With r²SCAN, we obtain for the (001) surface of Ca2YNbO6 [P21/c] a specific surface energy of 1.2 J/m2.

With r²SCAN, we obtain for L12 MnZn3 [Pm-3m, #221] a net magnetization of 0.0 μ_B/atom.